First-principles data

| Compound | Space group | Theory | Density [g/cm3] | Energy relative to competing phases [meV per atom] | Cohesive energy [eV atom⁻¹] | Density of states at the Fermi level [per eV per atom] |
|---|---|---|---|---|---|---|
| Re8OsPt | Pm | r2SCAN meta-GGA | 21.32 | 36 | 7.51 | 0.73 |